| Crystal | Space group | Method | Remark | Highest zone-center phonon frequency [cm-1] |
|---|---|---|---|---|
| La4TeSe3At4 | No. 8 | HSE06+D3(BJ) | without LO-TO splitting | 186 |
| RbCsCd2As2 | P-3m1 | DFT-HSE06 | without LO-TO splitting | 190 |
| SrCa3Mg6Ga2 | R3m | DFT-r2SCAN | without LO-TO splitting | 303 |
| Nb2FeNiSn2 | No. 122 | DFT-r2SCAN | without LO-TO splitting | 289 |